Task: estimate the r²SCAN result for Hf2ZrIr2CuAl3 [Amm2].
Answer: Zr quadrupolar coupling constant CQ (absolute value) 34.1 MHz, highest NQR transition frequency for Zr 10.2 MHz, copper electric field gradient (Vzz) 3.78 ×10²¹ V/m², η of the EFG at Cu 0.06, Cu quadrupolar coupling constant CQ (absolute value) 20.1 MHz and highest NQR transition frequency for Cu 10.0 MHz

Q: What does r²SCAN+rVV10 give for C15H17O4P [P21]?
A: The density-of-states mass of conduction electrons is 4.7 m_e, the NC (300 K) is 2.6e+20 per cm³, the gap to the next-higher conduction band is 0.00 eV, the hole effective mass mp* is 2.4 m_e, the m*_DOS,h is 3.6 m_e and the effective density of states in the valence band at 300 K is 1.7e+20 per cm³.